Computed values

When a free-standing (100) film of 8 cation layers cut from tetragonal (P42/nmc) Hf0.5Zr0.5O2 (indexed on a 3.6 × 3.6 × 5.2 Å cell, Hf and Zr in alternate planes, with 3 H2O taken up on each face per 37 Å² cell) is calculated with r2SCAN+rVV10 (remark: not checked against measurements), the total energy of the corresponding bulk phase relative to the bulk m-phase (P21/c) is 94.5 meV per cation.

When a free-standing (100) slab of polar orthorhombic (Pca21) ZrO2 with 2 cation layers (c as the polar axis, unpassivated) is calculated with r2SCAN on r2SCAN+rVV10 geometries (remark: not checked against measurements), the total energy of the corresponding bulk phase relative to the bulk m-phase (P21/c) is 50.0 meV per cation.